DFT results

Q: What does r2SCAN+rVV10 with HSE06 band edges give for F-43m ScAuSn(100) on I4/mmm Ca4Bi2O(001)?
A: The valence offset (film less substrate) is 0.854 eV and the conduction offset (film less substrate) is 0.0865 eV.

Q: What does r2SCAN+rVV10 with HSE06 band edges give for TbPO$_{4}$(100)/Ge(111) (remark: 4f levels left out)?
A: The valence offset (film less substrate) is -4.15 eV and the conduction offset (film less substrate) is 3.08 eV.

Task: estimate the r2SCAN+rVV10 with HSE06 band edges result for SiGe(110)/SrTiO$_{3}$(110).
Answer: valence offset (film less substrate) 3.26 eV and conduction offset (film less substrate) 0.935 eV

Task: estimate the r2SCAN+rVV10 with HSE06 band edges result for P(010)/Cu$_{3}$NbSe$_{4}$(110).
Answer: valence offset (film less substrate) 0.425 eV and conduction offset (film less substrate) -1.33 eV

Q: What does r2SCAN+rVV10 with HSE06 band edges give for Ba$_{3}$P$_{4}$(010)/Ge(110)?
A: The valence offset (film less substrate) is -0.385 eV and the conduction offset (film less substrate) is 0.0143 eV.

Task: estimate the r2SCAN+rVV10 with HSE06 band edges result for cubic LaAlO$_{3}$(110)/Dy$_{2}$O$_{3}$(110) (remark: 4f levels left out).
Answer: valence offset (film less substrate) -0.252 eV and conduction offset (film less substrate) -0.875 eV

Q: What does r2SCAN+rVV10 with HSE06 band edges give for MgSiN$_{2}$(010)/CuInSe$_{2}$(101)?
A: The valence offset (film less substrate) is -1.41 eV and the conduction offset (film less substrate) is 3.44 eV.

Task: estimate the r2SCAN+rVV10 with HSE06 band edges result for KHgF$_{3}$(100)/CsH(100).
Answer: valence offset (film less substrate) 0.149 eV and conduction offset (film less substrate) -0.905 eV

Task: estimate the r2SCAN+rVV10 with HSE06 band edges result for SrN$_{6}$(011)/InOF(101).
Answer: valence offset (film less substrate) 1.19 eV and conduction offset (film less substrate) 2.96 eV

Task: estimate the r2SCAN+rVV10 with HSE06 band edges result for AcOBr(001)/Cu$_{2}$HgSiTe$_{4}$(001).
Answer: valence offset (film less substrate) -2.70 eV and conduction offset (film less substrate) 1.79 eV

Q: What does r2SCAN+rVV10 with HSE06 band edges give for I41/amd YPO4(100) on I4/mmm Ba2ZrO4(110), fit 2?
A: The valence offset (film less substrate) is -2.13 eV and the conduction offset (film less substrate) is 1.13 eV.

Task: estimate the r2SCAN+rVV10 with HSE06 band edges result for cubic CdS(110)/OsAs$_{2}$(010).
Answer: valence offset (film less substrate) -0.728 eV and conduction offset (film less substrate) 0.128 eV

Task: estimate the r2SCAN+rVV10 with HSE06 band edges result for C2/c Y2MoO6(010) on P21/c TaON(100).
Answer: valence offset (film less substrate) -0.655 eV and conduction offset (film less substrate) -0.401 eV

Task: estimate the r2SCAN+rVV10 with HSE06 band edges result for NaBr(100)/Ba$_{3}$In$_{2}$O$_{6}$(001).
Answer: valence offset (film less substrate) -0.228 eV and conduction offset (film less substrate) 2.99 eV

Task: estimate the r2SCAN+rVV10 with HSE06 band edges result for Fm-3m NaBr(100) on Fm-3m GeTe(100), fit 2.
Answer: valence offset (film less substrate) -2.63 eV and conduction offset (film less substrate) 2.43 eV

Q: What does r2SCAN+rVV10 with HSE06 band edges give for BaZrO$_{3}$(100)/InGaP$_{2}$(100) [zincblende (110)]?
A: The valence offset (film less substrate) is -2.19 eV and the conduction offset (film less substrate) is 0.708 eV.

Q: What does r2SCAN+rVV10 with HSE06 band edges give for PbTe(110)/CuInSe$_{2}$(110)?
A: The valence offset (film less substrate) is -0.142 eV and the conduction offset (film less substrate) is -0.498 eV.

Task: estimate the r2SCAN+rVV10 with HSE06 band edges result for Zr$_{3}$GeO$_{8}$(001)/NiSi$_{3}$P$_{4}$(102).
Answer: valence offset (film less substrate) -4.33 eV and conduction offset (film less substrate) 0.476 eV

Task: estimate the r2SCAN+rVV10 with HSE06 band edges result for P63mc CuI(0001)A on P63/mmc MoSe2(0001).
Answer: valence offset (film less substrate) 0.645 eV and conduction offset (film less substrate) 1.84 eV

Q: What does r2SCAN+rVV10 with HSE06 band edges give for Cu$_{2}$CdGeSe$_{4}$(001)/ZnSe(100)?
A: The valence offset (film less substrate) is -0.0302 eV and the conduction offset (film less substrate) is -1.54 eV.

Q: What does r2SCAN+rVV10 with HSE06 band edges give for NaI(100)/CuPN$_{2}$(101)?
A: The valence offset (film less substrate) is 0.118 eV and the conduction offset (film less substrate) is 1.30 eV.

Task: estimate the r2SCAN+rVV10 with HSE06 band edges result for Cs$_{2}$S$_{3}$(110)/Ge(111).
Answer: valence offset (film less substrate) -1.21 eV and conduction offset (film less substrate) 0.535 eV

Task: estimate the r2SCAN+rVV10 with HSE06 band edges result for Pnma SrCaGe(001) on R-3c Al2O3(11-23), fit 3.
Answer: valence offset (film less substrate) 4.88 eV and conduction offset (film less substrate) -2.46 eV

Task: estimate the r2SCAN+rVV10 with HSE06 band edges result for AgGaS$_{2}$(103)/CuInSe$_{2}$(103).
Answer: valence offset (film less substrate) -0.742 eV and conduction offset (film less substrate) 0.788 eV